Tetrakis(dimethylamido)hafnium adsorbed on a full inhibitor layer of (dimethylamino)trimethylsilane (bound by SiMe3(NMe2) → SiC3H9* + C2H6N*; 0.8 per nm²) on bare amorphous HfO2 (1.19 nm² cell) was studied in transition-state theory on ωB97M-V//r2SCAN+rVV10 (remark: not checked against measurements; one patch of a glass that a learned potential made; with estimated vibrations), where its k$_{B}$ T² d ln k$_{des}$/dT for molecular desorption at 250 °C equals 2.27 eV, its decadic logarithm of the molecular desorption rate constant in s⁻¹ at 150 °C equals -1.4, its decadic logarithm of the molecular desorption rate constant in s⁻¹ at 250 °C equals 3.8 and its decadic logarithm of the molecular desorption rate constant in s⁻¹ at 350 °C equals 7.3.